Simulation summary

r2SCAN+rVV10 run on rearranged, initially bare monoclinic HfO2(001) surface in which 2.8 O atoms per nm² have each been replaced by 2 F, 1.05 nm² supercell (remark: from a provisional projection) finished: initial-state average ICOHP of the back bonds to O left unbroken, for surface Hf that gains 2 added F neighbors = -5.08 eV, mean ICOHP of the intact Hf–O back bonds after modification, for surface Hf bonded to 2 added F = -5.18 eV
r2SCAN+rVV10 run on InGaZnO4 (amorphous, initially bare) after O → S substitution at 1.7 nm⁻², 1.16 nm² supercell (remark: from a provisional projection; one patch of a glass that a learned potential made) finished: initial-state average ICOHP of the back bonds to O left unbroken, for surface Zn that gains 1 added S neighbors = -1.80 eV, mean ICOHP of the intact Zn–O back bonds after modification, for surface Zn bonded to 1 added S = -1.77 eV